First-principles data

| Crystal | Symmetry | Theory | Result |
|---|---|---|---|
| VRh₃Fe₄Zn₄O₁₆ | C2/m, monoclinic | HSE06 | crystal density 6.06 g cm⁻³; energy above the convex hull of competing phases -1 meV atom⁻¹ |
| Pb₂As₂Te₅ | P3̄m1, trigonal | r2SCAN+rVV10 | crystal density 7.27 g cm⁻³; energy above the convex hull of competing phases 53 meV atom⁻¹; atomisation energy per atom 2.93 eV atom⁻¹ |
| NiSrSi₃ | I4mm, tetragonal | r²SCAN | crystal density 4.50 g cm⁻³; energy above the convex hull of competing phases 15 meV atom⁻¹; atomisation energy per atom 4.53 eV atom⁻¹; DOS(EF) 0.31 per eV per atom |
| YLa₃O₆ | R3̄, rhombohedral | r2SCAN+rVV10 | crystal density 5.76 g cm⁻³; energy above the convex hull of competing phases 19 meV atom⁻¹; atomisation energy per atom 7.18 eV atom⁻¹ |